[HSE06] V2Ti2O7 (Fd-3m), on the lattice of Al2Ti2O7: magnetic moment = 0.36 μB/atom
[r2SCAN+SOC] Sr2FeTaO6 (Fm-3m): magnetic moment = 0.50 μB/atom
[HSE06] PtMn (P4/mmm), +2% biaxial strain in the (100) plane: magnetic moment = 0.00 μB/atom
[HISS] CoPt (P4/nmm): magnetic moment = 1.18 μB/atom; vs observed: CoPt (tetragonal, P4/mmm): saturation moment per atom 1.18 μB